First-principles data

Within r²SCAN+U+rVV10, Tl2CuMnCl6 (Cmmm, no. 65) is found to have a net spin moment of 0.40 μB per atom.
Within r²SCAN+U, Cs2MnCl5 (Pnma, no. 62) is found to have a net spin moment of 0.00 μB per atom.
MgMn4Se5 (Cmcm, no. 63) was studied in a test of r²SCAN+rVV10's magnetic order (no splitting calculated), where its HSE06-calculated average altermagnetic (AM) splitting of opposite-spin bands equals 0.000 eV.
NaCo2S2 (P-3m1, no. 164) was studied in r²SCAN, where its density equals 4.06 g/cm^3, its cohesive energy (E_coh) equals 3.92 eV atom⁻¹ and its density of states at the Fermi level equals 0.135 per eV per atom.